{"formula": "a-InGaZnO4 (low density, 4.75 g/cc)", "case": "Zn atom (neighbours O at 1.91, 1.92 and 1.95 Å; H at 1.77 Å; nearest metal Zn at 2.90 Å; 1.69 Å from the defect) at an O vacancy holding one H (charge -1; as H on metal; the missing O was bonded to 1 In and 3 Zn; nearest metals Zn at 1.7 Å, In at 2.0 Å, Zn at 2.3 Å, Zn at 3.1 Å and Zn at 3.2 Å)", "xc": "LAK on r2SCAN geometries", "remark": "such values missed their lab check; a learned potential made the glass; it may ionize in a larger cell; metals trap two of the electrons, and in HSE06 such forms are almost never as stable as charge +1", "C_Q(⁶⁷Zn) [MHz]": 22.0, "η (EFG)": 0.37}